DFT results

Compound & Space group & Functional & Remark & ΔH_f [eV per atom] \\
\hline
trigonal Zr4Al2CO & P-3m1 & DFT-PBEsol & - & -1.1 \\
hexagonal ordered In0.5Ga0.5N & P-6m2 & PET-OMAD-S (machine-learned potential) & - & 0.0 \\
YGa2N3 & Immm & WC & - & -0.6 \\
monoclinic InScTe3 & Cc & DFT-PBE & - & -0.7 \\
orthorhombic TaTi3Si4 & Pmmm & WC & doubtful: it includes the strain energy of another functional's geometry & -0.5 \\
Sn2SSe & R-3m & PET-OMat-S (machine-learned potential) & - & -0.4 \\
monoclinic AuInCl4 & C2/m & LAK & doubtful: it includes the strain energy of another functional's geometry & -1.0 \\
rhombohedral AgAlOSe & R3m & DFT-PBE & - & -1.1 \\
tetragonal AgCuTl2S4 & I-4 & DFT-PBEsol & - & -0.2 \\
orthorhombic Gd6Ni2Ga & Immm & PBE+U & - & -0.3 \\
trigonal NbSSe & P-3m1 & vdW-DF-cx & - & -1.1 \\
Ti2NiSn & Ama2 & PET-OMat-S (machine-learned potential) & - & -0.3 \\
NiNbSi2 & Pmmm & DFT (LDA) & doubtful: it includes the strain energy of another functional's geometry & -0.4 \\
trigonal In3NAsSb & P3m1 & DFT-PBEsol & - & 0.2 \\
hexagonal Fe2S3O9 & P63/m & PBE+U & - & -1.6 \\
orthorhombic Pd5RuGe3 & Amm2 & DFT-r2SCAN & - & -0.4 \\